Simulation summary

PtIrGeSi (space group Pmn21) by PBEsol => volumetric mass density 13.43 g/cm3, mean nearest-neighbour (NN) spacing 2.437 Å, a-axis lattice constant 3.599 Å, lattice parameter b 5.501 Å, lattice parameter c 6.095 Å, average nearest-neighbor distance at the 10-coordinate Ir site 2.677 Å